DFT results

## Ti8N5 (P-4m2), (1 0 0) surface
r²SCAN results
surface formation energy: 1.80 J m-2

## InSbF6 (R-3), (11-20) surface
r2SCAN+rVV10 results
surface formation energy: 0.19 J m-2

## Mg2BaF6 (P4/mmm), (1 0 1) surface
r²SCAN results
remark: may be polar
surface formation energy: 0.83 J m-2

## Pd2Se3 (Pmmn), (001) surface
r2SCAN+rVV10 results
surface formation energy: 0.15 J m-2

## In2CuCa (Cmcm), (1 7 0) surface
GGA-PBEsol results
surface formation energy: 0.83 J m-2

## ScPt2Si (Cmcm), (132) surface
r²SCAN results
surface formation energy: 1.76 J m-2

## ZnHf5Sb3 (P6_3/mcm), (0001) surface
r2SCAN+rVV10 results
surface formation energy: 1.81 J m-2

## zircon-type ScPO4, (1 0 0) surface
r²SCAN results
surface formation energy: 0.75 J m-2

## MoBi14O24 (P1), (1 1 0) surface
r²SCAN results
surface formation energy: 0.25 J m-2

## In3Cd2Li3 (R3m), (0001) surface
r2SCAN+rVV10 results
surface formation energy: 0.56 J m-2

## ordered CuTe0.5S0.5 (P-4m2), (1 0 2) surface
r²SCAN results
surface formation energy: 0.43 J m-2

## Ru2Si (Pnma), (0 1 0) surface
LDA results
surface formation energy: 2.70 J m-2

## Sr6HfO8 (Fm-3m), (311) surface
r²SCAN results
surface formation energy: 1.16 J m-2

## SnCa3F2 (Cmcm), (1 3 0) surface
r²SCAN results
surface formation energy: 0.76 J m-2

## Cu8Si (I4/mmm), (1 0 0) surface
r2SCAN+rVV10 results
surface formation energy: 2.02 J m-2

## Rb3GaO3 (C2/m), (021) surface
r²SCAN results
surface formation energy: 0.42 J m-2

## Ca3Si2O7 (P2_1/c), (1 0 -2) surface
r²SCAN results
surface formation energy: 1.01 J m-2

## Sn3GeO5 (P2_1), (1 0 1) surface
r²SCAN results
surface formation energy: 0.17 J m-2

## A15 Zr3Au (Pm-3n), (110) surface
r2SCAN+rVV10 results
surface formation energy: 2.23 J m-2

## CuAu-ordered InCuS2, (0 0 1) surface
r²SCAN results
surface formation energy: 0.33 J m-2

## Ca2InRuO6 (C2/m), (111) surface
r²SCAN results
surface formation energy: 1.24 J m-2

## MoInO3 (P-1), (0 1 1) surface
r²SCAN results
surface formation energy: 0.18 J m-2

## Al4Ag8La (I4/mmm), (1 1 1) surface
r²SCAN results
surface formation energy: 1.11 J m-2

## Ni7Co (Fm-3m), (1 1 0) surface
r²SCAN results
surface formation energy: 2.56 J m-2

## AlGeTe3 (R-3), (10-17) surface
r2SCAN+D4 results
surface formation energy: 0.24 J m-2

## TlZr3O (Cmcm), (0 2 1) surface
r²SCAN results
surface formation energy: 1.47 J m-2

## BeZnTe2 (P-4m2), (1 0 0) surface
r²SCAN results
surface formation energy: 0.36 J m-2

## ZnCu2SiTe2S2 (C2), (1 0 1) surface
r2SCAN+rVV10 results
surface formation energy: 0.57 J m-2

## In5Li2 (C2/m), (1 1 2) surface
r²SCAN results
surface formation energy: 0.38 J m-2

## PtZr3C (Cmcm), (0 1 0) surface
r²SCAN results
surface formation energy: 2.11 J m-2

## Hg4Te3Se (P-4m2), (110) surface
r2SCAN+rVV10 results
surface formation energy: 0.22 J m-2

## CoFe7 (Im-3m), (1 0 0) surface
r²SCAN results
surface formation energy: 2.54 J m-2